Computed values

RhAl (CsCl prototype), Σ3 (111)[11̄0] symmetric tilt grain boundary, S on Al site (substituting on the most compressed Al site, one solute atom per 0.61 nm²) was studied in DFT (r2SCAN) (remark: not checked against measurements), where its segregation energy from a substitutional site in bulk RhAl (negative if bound) equals -0.79 eV.